crystal, theory, remark, density of states within about 0.2 eV of the Fermi energy [states/eV per atom]
L10 NiCu, GGA-PBE, doubtful, 1.137